Simulation summary

PBEsol ΔSCF on r²SCAN+rVV10 geometries predicts that a Br atom (bonded to Ti, and to 2 Mo of the surface; one of 2 alike) of intact adsorbed TiBr4 on bare Mo(110) (coverage 0.89 per nm²) (remark: its lab check passed, but had no case like this; partly dissociated, with a bond stretched by over 18%; at best metastable, as a reacted form is lower) has an EB(Br 3d5/2) (EF = 0, calibrated to one experimental line) of 69.76 eV.